Simulation summary

- zinc-blende BAs, +4.5% uniaxial strain along [111], other dimensions held: DFT-PBEsol theoretical band gap 0.96 eV [observed: unstrained BAs (zincblende, F-43m): band gap 1.82 eV]